Calculated properties

| compound | space group | method | calculated bandgap energy [eV] |
|---|---|---|---|
| Y2BeO4 | Pnma, No. 62 | HSE06 | 5.8 |